Within HISS, Hf on Si's site next to interstitial Na in α-quartz SiO2 [P3221] (net spin 1 μB at charge 0 and 0 μB at charge -1) (remark: one charge is never the lowest (negative U); a lower electronic state was found; one vibration describes it poorly; such values missed their lab check) is found to have a Huang–Rhys factor in charge state 0, starting from the geometry of charge state -1 of 82, an effective harmonic phonon energy of the q = 0 potential energy curve in the 0/-1 configuration coordinate diagram of 37 meV, a Huang–Rhys factor in charge state -1, starting from the geometry of charge state 0 of 85, an effective harmonic phonon energy of the q = -1 potential energy curve in the 0/-1 configuration coordinate diagram of 33 meV and a free-to-bound emission linewidth at 0 K (hole capture in charge state -1) of 0.52 eV.